First-principles data

Ir2Co5Ni3 (No. 8), neutral iridium vacancy (VIr) (next to 4 Co, 3 Ir and 5 Ni), 30-atom cell, μ_i = μ_i(pure element)
functional: GGA-PBEsol
E_f: 1.7 eV

TiS2 (titanium disulphide) (No. 87), neutral titanium vacancy (VTi), S-rich limit, 36-atom supercell
functional: LDA
remark: doubtful: it includes the strain energy of another functional's geometry
E_f: 1.8 eV